DFT results

[HISS+SOC] PdTe2Se3 [Pm] (remark: doubtful: the cell and its end members may not have kept one structure): E_mix (ref. PdTe5 and PdSe5, both P2/m) = -48.95 meV atom⁻¹